Computed values

We ran r²SCAN on an In atom (bonded to 5 O and 1 H; to 5 O without the defect; 2.06 Å from the defect) at interstitial H (charge -1; as H on metal; nearest metals Zn at 1.6 Å, In at 2.1 Å, Ga at 2.3 Å, Ga at 2.9 Å and Ga at 3.0 Å) in a-InGaZnO4 model prepared by cooling at 270 K/ps (remark: such values missed their lab check, which had only other elements; a learned potential made the glass; usually not the lowest form at this charge; the sign means little, as η is near 1) and found that its quadrupole coupling C_Q of ¹¹⁵In is 125 MHz and its field-gradient asymmetry η is 0.96. We ran HSE06 on r2SCAN geometries on an In atom (bonded to 6 O; 3.75 Å from the defect) at an O vacancy holding two H (charge 0; as two H on metals; the missing O was bonded to 1 In and 3 Zn; nearest metals Zn at 1.9 Å, Zn at 2.1 Å, In at 2.1 Å, Zn at 2.8 Å and Zn at 3.3 Å) in amorphous oxide with a metal composition of In:Ga:Zn = 3:1:1 (remark: such values missed their lab check, which had only other elements; a learned potential made the glass; the sign means little, as η is near 1) and found that its quadrupole coupling C_Q of ¹¹⁵In is 222 MHz. When an In atom (bonded to 5 O at 2.08 to 2.17 Å) in amorphous oxide with a metal composition of In:Ga:Zn = 4:2:3 (undefected host, quenched structure no. 4) is calculated with r²SCAN (remark: such values missed their lab check, which had only other elements; a learned potential made the glass; the sign means little, as η is near 1), the quadrupole coupling C_Q of ¹¹⁵In is -232 MHz and the field-gradient asymmetry η is 0.96. We ran LAK on r2SCAN geometries on an In atom (bonded to 5 O and 1 H; to 6 O without the defect; 2.20 Å from the defect) at an O vacancy holding one H (charge +1; as H on metal; the missing O was bonded to 3 In and 1 Zn; nearest metals Zn at 2.0 Å, In at 2.2 Å, In at 2.2 Å, In at 2.7 Å and Zn at 3.3 Å) in a-In-Zn-O (cation ratio In:Zn = 1:1) (remark: such values missed their lab check, which had only other elements; a learned potential made the glass) and found that its quadrupole coupling C_Q of ¹¹⁵In is -177 MHz.